Computed values

We ran r2SCAN-L on a neutral Al-on-P antisite (site 2 of 5) in AlB6P5As2 in Cm (42-atom cell, from the pure elements) (remark: doubtful: it includes the strain energy of another functional's geometry) and found that its defect formation energy is 1.6 eV.